Computed values

Li4BaP2 (#166); r²SCAN; ratio of the lattice thermal conductivity in r2SCAN at 300 K in the best direction to that in the worst 1.3; lattice thermal conductivity in r2SCAN at 300 K in the worst direction 2.61 W/(m K); mean width of the phonons, as a share of their frequency, at 300 K by the Boltzmann equation in r2SCAN 2.7 %; lattice thermal conductivity in its best direction at 300 K by the Boltzmann equation in r2SCAN 3.39 W/(m K); free path beyond which half of the heat is carried at 300 K by the Boltzmann equation in r2SCAN 25.9 nm; mean lattice thermal conductivity with one isotope of each element at 300 K by the Boltzmann equation in r2SCAN 3.17 W/(m K)
YCuS2 (#62); r²SCAN; ratio of the lattice thermal conductivity in r2SCAN at 300 K in the best direction to that in the worst 1.4; lattice thermal conductivity in r2SCAN at 300 K in the worst direction 1.45 W/(m K); mean width of the phonons, as a share of their frequency, in r2SCAN at 300 K 5.8 %; lattice thermal conductivity in its best direction at 300 K by the Boltzmann equation in r2SCAN 1.98 W/(m K); free path beyond which half of the heat is carried at 300 K by the Boltzmann equation in r2SCAN 26.8 nm; mean lattice thermal conductivity with one isotope of each element at 300 K by the Boltzmann equation in r2SCAN 1.71 W/(m K)
Na2Zn2O3 (P21/c); r²SCAN; ratio of the lattice thermal conductivity in r2SCAN at 300 K in the best direction to that in the worst 1.4; lattice thermal conductivity in r2SCAN at 300 K in the worst direction 1.84 W/(m K); mean width of the phonons, as a share of their frequency, in r2SCAN at 300 K 5.5 %; lattice thermal conductivity in its best direction at 300 K by the Boltzmann equation in r2SCAN 2.61 W/(m K); free path beyond which half of the heat is carried at 300 K by the Boltzmann equation in r2SCAN 3.0 nm; mean lattice thermal conductivity with one isotope of each element at 300 K by the Boltzmann equation in r2SCAN 2.15 W/(m K)
La2ReO5 (#87); r²SCAN; ratio of the lattice thermal conductivity in r2SCAN at 300 K in the best direction to that in the worst 1.0; lattice thermal conductivity in r2SCAN at 300 K in the worst direction 6.07 W/(m K); mean width of the phonons, as a share of their frequency, in r2SCAN at 300 K 2.7 %; lattice thermal conductivity in its best direction at 300 K by the Boltzmann equation in r2SCAN 6.21 W/(m K); free path beyond which half of the heat is carried at 300 K by the Boltzmann equation in r2SCAN 76.0 nm; mean lattice thermal conductivity with one isotope of each element at 300 K by the Boltzmann equation in r2SCAN 6.12 W/(m K)
RbZnAlP2 (#119); r²SCAN; ratio of the lattice thermal conductivity in r2SCAN at 300 K in the best direction to that in the worst 3.0; lattice thermal conductivity in r2SCAN at 300 K in the worst direction 1.72 W/(m K); mean width of the phonons, as a share of their frequency, in r2SCAN at 300 K 1.9 %; lattice thermal conductivity in its best direction at 300 K by the Boltzmann equation in r2SCAN 5.23 W/(m K); free path beyond which half of the heat is carried at 300 K by the Boltzmann equation in r2SCAN 13.2 nm; mean lattice thermal conductivity with one isotope of each element at 300 K by the Boltzmann equation in r2SCAN 4.11 W/(m K)